Calculated properties

Al4Se3S3 (Cm), +1% uniaxial strain along [001] by PET-OMAD-S+D3(BJ) (machine-learned potential) -> lowest zone-centre optic mode frequency (negative when imaginary) 40.66 cm^-1
NaCu2AsTe4 (I-42m) by DFT-PBEsol -> lowest zone-centre optic mode frequency (negative when imaginary) -26.70 cm^-1
ScPt2Ga (#123) by HSE12 -> lowest zone-centre optic mode frequency (negative when imaginary) 90.90 cm^-1
MgRuGa (#47) by vdW-DF-C09 -> lowest zone-centre optic mode frequency (negative when imaginary) 142.7 cm^-1